Computed values

At the PBEsol level, shandite-type Ni₃In₂Se₂ shows a formation energy per atom of -0.35 eV per atom.

According to r²SCAN, the (101̄) Al4 Ge3 Os8 Si6 surface (C2/c) (remark: perhaps lowered by a distortion) has a γ_surf of 2.36 J/m^2.

At the r²SCAN level, Cl2 Li2 Se2 Sn1 (R3̄m) shows a D_calc of 3.59 g cm⁻³, a signed distance to the hull of all other phases (positive above) of 34 meV per atom and a cohesion energy of 3.34 eV per atom.

At the r2SCAN+D4, with independent particles level, As2 Te1 (P3̄m1) shows an extinction coefficient k of the film at 248 nm of 2.26 and a film refractive index at 248 nm of 1.13.

According to TASK, Al1 As1 Be1 Te1 (R3m) has an excess of the minimum direct energy gap over Eg (DFT, TASK functional) of 0.79 eV.

At the r²SCAN level, the (01-12) surface of In3GaO6 (R3) shows a γ_surf of 1.35 J/m^2.

According to r²SCAN, C6 La1 Y2 (C2/m) has a net magnetization of 0.00 μB/atom.

At the Boltzmann transport with scattering in proportion to the density of states (r2SCAN's bands fitted to HSE06's, with spin-orbit coupling) level, In4S3 (C2/m) (temperature: 600, bands: hse06, doping: 19) shows a thermopower at n = 10¹⁹ cm⁻³ and T = 600 K with a scattering rate proportional to the density of states of -381 uV/K and a thermoelectric power for 10¹⁹ holes/cm³ at 600 K in the DOS scattering model of 294 uV/K.